With r2SCAN, we obtain for the Y 3d core level of Y2Mo3Ge4 (space group Pnma) (reference: yttrium, in space group 194) a Fermi-referenced E_B of 155.75 eV, a shift in binding energy of -0.05 eV, a ΔBE (initial-state contribution) of -0.44 eV and a final-state screening contribution to the chemical shift of 0.39 eV.
With HSE06 + spin-orbit coupling, we obtain for mobile holes (h⁺) in AgCuIn2Te4 (space group No. 121) a Seebeck coefficient (1e+18 cm⁻³ doping, 300 K) of 428 uV/K, a Seebeck coefficient (1e+19 cm⁻³ doping, 300 K) of 240 uV/K, a Seebeck coefficient (1e+20 cm⁻³ doping, 300 K) of 91 uV/K and a Seebeck coefficient (1e+21 cm⁻³ doping, 300 K) of 27 uV/K.
With r2SCAN, we obtain for PtAlCrO6 (space group No. 102) (T = 600 K) (remark: metallic, and in good metals electrons carry most of the heat; the lattice part leaves out scattering by electrons, so may be too high) a lattice thermal conductivity κ_L of 13 W/mK, a κ_L (isotopically pure) of 13 W/mK, a κ_L at 100 nm grain size of 7.8 W/mK, a thermal diffusivity of the lattice of 3.3 mm²/s, a ρc_v of 3.86 MJ/(m³ K) and an anharmonic linewidth/frequency (heat-capacity-weighted, %) of 1.7.
With r2SCAN, we obtain for La2CuInS5 (space group Pnma) a highest lattice vibrational frequency of 331 cm^-1, a mean vibrational frequency of 176 cm^-1, a Debye temperature Θ_D based on the mean phonon frequency ⟨ω⟩ of 337 K, a widest phononic band gap of 0 cm^-1, a zero-point vibrational energy of 32.7 meV atom⁻¹ and a specific heat at constant volume at 298 K of 0.339 kJ/(kg K).
Calculations on defect chalcopyrite cadmium gallium telluride (T = 300 K) with r2SCAN+rVV10 yield a heat-carrier mean free path (median) of 78 nm, a v_median of heat-carrying phonons of 1.6 km/s and a median lifetime of heat-carrying phonons of 47 ps.
With r2SCAN+U, we obtain for barium nickel tungstate (space group No. 225) (T = 600 K) a lattice thermal conductivity κ_L of 3.1 W/mK, a κ_L (isotopically pure) of 3.1 W/mK, a κ_L at 100 nm grain size of 2.6 W/mK, a thermal diffusivity of the lattice of 1.1 mm²/s, a ρc_v of 2.94 MJ/(m³ K) and an anharmonic linewidth/frequency (heat-capacity-weighted, %) of 3.2.
Calculations on electrons in Zn(AsF6)2 (space group P-1) with HSE06 + spin-orbit coupling yield a Seebeck coefficient (1e+18 cm⁻³ doping, 900 K) of -601 uV/K, a Seebeck coefficient (1e+19 cm⁻³ doping, 900 K) of -404 uV/K, a Seebeck coefficient (1e+20 cm⁻³ doping, 900 K) of -214 uV/K and a Seebeck coefficient (1e+21 cm⁻³ doping, 900 K) of -66 uV/K.
Calculations on mobile holes (h⁺) in ordered Mg0.125Cd0.875Te (space group No. 216) with r2SCAN + spin-orbit coupling yield a (S²σ/τ)_max at T = 300 K of 6.1 ×10¹⁰ W/(m K² s), a (S²σ/τ)_max at T = 600 K of 17 ×10¹⁰ W/(m K² s) and a (S²σ/τ)_max at T = 900 K of 29 ×10¹⁰ W/(m K² s).